{"compound": "Ag2ZnGeS4", "space_group": "P-42m", "system": "(111) surface", "method": "DFT-r2SCAN", "specific surface energy [J/m^2]": 0.47}
{"compound": "hexagonal TiNi₃", "space_group": "P6₃/mmc, #194", "system": "(101̄0)-oriented surface, no spin", "method": "DFT-r2SCAN", "specific surface energy [J/m^2]": 2.54}
{"compound": "Mn5Fe4As2Se5", "space_group": "C2/m", "system": "(100) surface", "method": "DFT-r2SCAN", "specific surface energy [J/m^2]": 0.37}
{"compound": "stannite Cu2HgSiTe4", "space_group": "I-42m", "system": "(001) surface", "method": "r2SCAN+rVV10", "specific surface energy [J/m^2]": 0.45}
{"compound": "Mg2SiO4", "space_group": "P-3m1", "system": "(11-22) surface", "method": "DFT-r2SCAN", "specific surface energy [J/m^2]": 1.72}
{"compound": "rhombohedral Na₄F", "space_group": "R3̄m, #166", "system": "(0001)-oriented surface", "method": "DFT-r2SCAN", "specific surface energy [J/m^2]": 0.33}
{"compound": "HfTiN2", "space_group": "P63/mmc", "system": "(10-10) surface", "method": "DFT-r2SCAN", "specific surface energy [J/m^2]": 2.17}
{"compound": "monoclinic TiTaB₂", "space_group": "P2₁/m, #11", "system": "(001)-oriented surface", "method": "DFT-r2SCAN", "specific surface energy [J/m^2]": 3.14}
{"compound": "Zr2Al5Si", "space_group": "P-4m2", "system": "(100) surface", "method": "DFT-r2SCAN", "specific surface energy [J/m^2]": 1.77}
{"compound": "tetragonal AgGaSi₂P₄", "space_group": "I4̄, #82", "system": "(101)-oriented surface", "method": "r2SCAN+rVV10", "remark": "may be polar", "specific surface energy [J/m^2]": 1.10}
{"compound": "orthorhombic Cs₃VO₄", "space_group": "Pmmn, #59", "system": "(012)-oriented surface", "method": "DFT-r2SCAN", "specific surface energy [J/m^2]": 0.22}
{"compound": "LuAlO3", "space_group": "Pnma", "system": "(100) surface", "method": "DFT-r2SCAN", "specific surface energy [J/m^2]": 1.75}
{"compound": "cubic SiO₂", "space_group": "I4̄3m, #217", "system": "(211)-oriented surface", "method": "DFT-r2SCAN", "remark": "may be polar", "specific surface energy [J/m^2]": 1.53, "observed": "SiO2 (amorphous): mean surface energy 0.259 J/m² (296 K, surface in air, HF solution calorimetry)"}
{"compound": "tetragonal InBi", "space_group": "P4/mmm, #123", "system": "(101)-oriented surface", "method": "DFT-PBEsol", "specific surface energy [J/m^2]": 0.35}
{"compound": "rhombohedral ordered IrSb₂.₂₅As₀.₇₅", "space_group": "R3, #146", "system": "(022̄1)-oriented surface", "method": "r2SCAN+rVV10", "remark": "may be polar", "specific surface energy [J/m^2]": 1.23}
{"compound": "hexagonal GaAlSi₂As₂", "space_group": "P6₃mc, #186", "system": "(202̄1)-oriented surface", "method": "r2SCAN+rVV10", "remark": "may be polar", "specific surface energy [J/m^2]": 1.22}